Simulation summary

Crystal	Case	Theory	Remark	QCC C_Q for In-115 [MHz]
In-Ga-O in the amorphous phase (In:Ga at. ratio 1:1)	In atom (bonded to 6 O; 2.29 Å from the defect) at an O vacancy holding one H (charge -1; as H on metal; the missing O was bonded to 1 In and 2 Ga; nearest metals Ga at 2.0 Å, Ga at 2.2 Å, In at 2.3 Å, In at 2.8 Å and In at 3.5 Å)	LAK on r²SCAN geometries	such values missed their lab check, which had only other elements; a learned potential made the glass; metals trap two of the electrons, and in HSE06 such forms are almost never as stable as charge +1; includes a lasting rearrangement of the glass	-223